compound  space group  case  method  remark  surface formation energy [J m⁻²]
Cd2MgS3(11-20)  P3m1  t_film = 4.1 Å  SevenNet-0 (machine-learned potential)  -  0.35
CoNiCu(110)  I4mm  t_film = 3.5 Å  DFT-PBEsol  doubtful: it includes the strain energy of another functional's geometry  2.68
CeCo2Si2(100)  I4/mmm  t_film = 3.9 Å  r²SCAN+rVV10  -  2.07
cubic AlP(110)  -  t_film = 3.9 Å  DFT (LDA)  -  0.89
orthorhombic Sr2Ge(110)  -  t_film = 6.6 Å  DFT-PBE  -  0.56
B2 SrCd(110)  -  t_film = 11.2 Å  DFT-PBEsol  -  0.59
MgZnSe2(11-20)  R3m  t_film = 8.2 Å  DFT (LDA)  doubtful: it includes the strain energy of another functional's geometry  0.52
PtCoOSe(11-20)  R3m  t_film = 9.2 Å  DFT-PBE  doubtful: it includes the strain energy of another functional's geometry  0.52
wurtzite CdS(10-10)  -  t_film = 10.9 Å  revPBE  doubtful: it includes the strain energy of another functional's geometry  0.32
Cd4SSe3(010)  Cm  t_film = 10.8 Å  Stillinger-Weber (force field)  -  0.81
W2GeSi3(001)  Imma  t_film = 12.0 Å  MACE-MPA-0 (machine-learned potential)  -  1.95
AuAg(11-20)  R-3m  t_film = 5.7 Å  PET-MAD-S 1.6 (machine-learned potential)  -  1.06
C14 ZrOs2(10-10)  -  t_film = 4.5 Å  DFT-r2SCAN  -  2.83
Si3C(11-20)  R3m  t_film = 16.5 Å  DFT-r2SCAN  -  0.81
HgMgSeTe(11-20)  R3m  t_film = 6.7 Å  r²SCAN+D4  doubtful: it includes the strain energy of another functional's geometry  0.38
Ru3Ni(110)  Cmc21  t_film = 4.5 Å  DFT (LDA)  doubtful: it includes the strain energy of another functional's geometry  3.75
VW(100)  Cmmm  t_film = 6.2 Å  PET-OMAD-S (machine-learned potential)  -  3.66
TaNbC2(11-20)  R-3m  t_film = 7.9 Å  DFT-PBEsol  -  3.58
CoRhAl2(110)  P4/mmm  t_film = 6.2 Å  DFT-PBE  -  1.98
B20-type MnGe(001)  -  t_film = 4.6 Å  RPBE  doubtful: it includes the strain energy of another functional's geometry  0.88
Ag2Tl2AsCl(100)  Pmn21  t_film = 6.9 Å  DFT-PBEsol  doubtful: it includes the strain energy of another functional's geometry  0.32
L11 CuNi  R-3m  (11-20) surface, 5.0 Å film  DFT-PBEsol  -  2.41
BaCr2As2(101)  I4/mmm  t_film = 7.8 Å  PET-OMat-S (machine-learned potential)  not the ground state  0.87
CuPt-ordered Ga2PAs(11-20)  -  t_film = 6.0 Å  PBEsol+D3  -  0.98